Q: What does r2SCAN+rVV10 give for EuI2 (space group P21/c)?
A: The Eu root mean square displacement (1D RMSD) at 0 K is 0.043 angstrom and the I root mean square displacement (1D RMSD) at 0 K is 0.048 angstrom.

Q: What does r2SCAN+rVV10 give for tetragonal niobium oxytribromide (space group P4̄2₁m)?
A: The Nb root mean square displacement (1D RMSD) at 0 K is 0.039 angstrom, the O root mean square displacement (1D RMSD) at 0 K is 0.063 angstrom and the Br root mean square displacement (1D RMSD) at 0 K is 0.052 angstrom.

Task: estimate the r2SCAN+U result for LiCaNiF6 (space group P-31c).
Answer: Li root mean square displacement (1D RMSD) at 0 K 0.087 angstrom, Ca root mean square displacement (1D RMSD) at 0 K 0.049 angstrom, Ni root mean square displacement (1D RMSD) at 0 K 0.041 angstrom and F root mean square displacement (1D RMSD) at 0 K 0.065 angstrom

Q: What does r2SCAN give for hexagonal CaRh₃B₂ (space group P6/mmm)?
A: The Ca root mean square displacement (1D RMSD) at 0 K is 0.052 angstrom, the Rh root mean square displacement (1D RMSD) at 0 K is 0.033 angstrom and the B root mean square displacement (1D RMSD) at 0 K is 0.060 angstrom.

Q: What does r2SCAN give for orthorhombic ZnMnScS₄ (space group Imma)?
A: The Zn root mean square displacement (1D RMSD) at 0 K is 0.047 angstrom, the Mn root mean square displacement (1D RMSD) at 0 K is 0.046 angstrom, the Sc root mean square displacement (1D RMSD) at 0 K is 0.049 angstrom and the S root mean square displacement (1D RMSD) at 0 K is 0.053 angstrom.

Task: estimate the r2SCAN+U result for Ni2Si(P2O7)2 (space group C2/c).
Answer: Ni root mean square displacement (1D RMSD) at 0 K 0.042 angstrom, Si root mean square displacement (1D RMSD) at 0 K 0.040 angstrom, P root mean square displacement (1D RMSD) at 0 K 0.040 angstrom and O root mean square displacement (1D RMSD) at 0 K 0.058 angstrom

Q: What does r2SCAN give for Au2InGaO6 (space group C2/c)?
A: The Au root mean square displacement (1D RMSD) at 0 K is 0.027 angstrom, the In root mean square displacement (1D RMSD) at 0 K is 0.037 angstrom, the Ga root mean square displacement (1D RMSD) at 0 K is 0.037 angstrom and the O root mean square displacement (1D RMSD) at 0 K is 0.056 angstrom.

Q: What does r2SCAN give for hexagonal Ba₅Al₅Pb (space group P6̄m2)?
A: The Ba root mean square displacement (1D RMSD) at 0 K is 0.045 angstrom, the Al root mean square displacement (1D RMSD) at 0 K is 0.060 angstrom and the Pb root mean square displacement (1D RMSD) at 0 K is 0.042 angstrom.

Task: estimate the r2SCAN result for tetragonal CaLaAlO₄ (space group I4mm).
Answer: Ca root mean square displacement (1D RMSD) at 0 K 0.049 angstrom, La root mean square displacement (1D RMSD) at 0 K 0.031 angstrom, Al root mean square displacement (1D RMSD) at 0 K 0.043 angstrom and O root mean square displacement (1D RMSD) at 0 K 0.058 angstrom

Q: What does r2SCAN+rVV10 give for YPSe2S2 (space group P-1)?
A: The Y root mean square displacement (1D RMSD) at 0 K is 0.044 angstrom, the P root mean square displacement (1D RMSD) at 0 K is 0.048 angstrom, the Se root mean square displacement (1D RMSD) at 0 K is 0.047 angstrom and the S root mean square displacement (1D RMSD) at 0 K is 0.056 angstrom.

Task: estimate the r2SCAN result for monoclinic NiZr₂S₄ (space group Cm).
Answer: Ni root mean square displacement (1D RMSD) at 0 K 0.044 angstrom, Zr root mean square displacement (1D RMSD) at 0 K 0.038 angstrom and S root mean square displacement (1D RMSD) at 0 K 0.047 angstrom

Q: What does r2SCAN give for trigonal CdZnSeS (space group P3m1)?
A: The Cd root mean square displacement (1D RMSD) at 0 K is 0.047 angstrom, the Zn root mean square displacement (1D RMSD) at 0 K is 0.050 angstrom, the Se root mean square displacement (1D RMSD) at 0 K is 0.045 angstrom and the S root mean square displacement (1D RMSD) at 0 K is 0.052 angstrom.

Task: estimate the r2SCAN result for Sc5Ge3 (space group P63/mcm).
Answer: Sc root mean square displacement (1D RMSD) at 0 K 0.046 angstrom and Ge root mean square displacement (1D RMSD) at 0 K 0.041 angstrom

Task: estimate the r2SCAN result for tetragonal ZrFe₄P₂ (space group P4₂/mnm).
Answer: Zr root mean square displacement (1D RMSD) at 0 K 0.038 angstrom, Fe root mean square displacement (1D RMSD) at 0 K 0.043 angstrom and P root mean square displacement (1D RMSD) at 0 K 0.047 angstrom

Task: estimate the r2SCAN result for monoclinic Cs₄PaO₂(CO₃)₃ (space group C2/c).
Answer: Cs root mean square displacement (1D RMSD) at 0 K 0.050 angstrom, Pa root mean square displacement (1D RMSD) at 0 K 0.034 angstrom, C root mean square displacement (1D RMSD) at 0 K 0.060 angstrom and O root mean square displacement (1D RMSD) at 0 K 0.075 angstrom

Q: What does r2SCAN+U give for Ba2Mn2O5 (space group Pbam)?
A: The Ba root mean square displacement (1D RMSD) at 0 K is 0.034 angstrom, the Mn root mean square displacement (1D RMSD) at 0 K is 0.037 angstrom and the O root mean square displacement (1D RMSD) at 0 K is 0.058 angstrom.

Task: estimate the r2SCAN result for cubic cobalt (space group P4₁32).
Answer: Co root mean square displacement (1D RMSD) at 0 K 0.043 angstrom

Q: What does r2SCAN+U give for triclinic SrZnMn(PO₄)₂ (space group P1̄)?
A: The Sr root mean square displacement (1D RMSD) at 0 K is 0.043 angstrom, the Zn root mean square displacement (1D RMSD) at 0 K is 0.045 angstrom, the Mn root mean square displacement (1D RMSD) at 0 K is 0.045 angstrom, the P root mean square displacement (1D RMSD) at 0 K is 0.041 angstrom and the O root mean square displacement (1D RMSD) at 0 K is 0.059 angstrom.

Task: estimate the r2SCAN+rVV10 result for α-BeI2 (space group Ibam).
Answer: Be root mean square displacement (1D RMSD) at 0 K 0.077 angstrom and I root mean square displacement (1D RMSD) at 0 K 0.049 angstrom

Task: estimate the r2SCAN+U result for trigonal NiIrTeO₆ (space group P3̄1c).
Answer: Ni root mean square displacement (1D RMSD) at 0 K 0.041 angstrom, Ir root mean square displacement (1D RMSD) at 0 K 0.026 angstrom, Te root mean square displacement (1D RMSD) at 0 K 0.029 angstrom and O root mean square displacement (1D RMSD) at 0 K 0.053 angstrom

Task: estimate the r2SCAN result for monoclinic Mg₅MnSe₆ (space group C2/m).
Answer: Mg root mean square displacement (1D RMSD) at 0 K 0.062 angstrom, Mn root mean square displacement (1D RMSD) at 0 K 0.052 angstrom and Se root mean square displacement (1D RMSD) at 0 K 0.043 angstrom

Q: What does r2SCAN give for BiB3O6 (space group Pca21)?
A: The Bi root mean square displacement (1D RMSD) at 0 K is 0.031 angstrom, the B root mean square displacement (1D RMSD) at 0 K is 0.048 angstrom and the O root mean square displacement (1D RMSD) at 0 K is 0.049 angstrom.

Q: What does r2SCAN+U give for tetragonal Rb₂MnF₅ (space group P4/mmm)?
A: The Rb root mean square displacement (1D RMSD) at 0 K is 0.056 angstrom, the Mn root mean square displacement (1D RMSD) at 0 K is 0.044 angstrom and the F root mean square displacement (1D RMSD) at 0 K is 0.073 angstrom.

Task: estimate the r2SCAN+rVV10 result for Cs2NaScP2 (space group Ibam).
Answer: Cs root mean square displacement (1D RMSD) at 0 K 0.049 angstrom, Na root mean square displacement (1D RMSD) at 0 K 0.070 angstrom, Sc root mean square displacement (1D RMSD) at 0 K 0.047 angstrom and P root mean square displacement (1D RMSD) at 0 K 0.057 angstrom